1. the reaction H2O* + O* → 2 OH* on Al-terminated D023-ZrAl3(110): harmonic transition-state theory on RPBE//rev-vdW-DF2 (remark: the barrier may be too low, as DFT didn't follow the whole path) log10 of the forward rate constant in s⁻¹ (200 °C, per site at unit coverages) 10.1, log10 of the forward rate constant in s⁻¹ (300 °C, per site at unit coverages) 10.4, log10 of the forward rate constant in s⁻¹ (400 °C, per site at unit coverages) 10.6, log10 of the backward rate constant in s⁻¹ (300 °C, per site at unit coverages) 3.1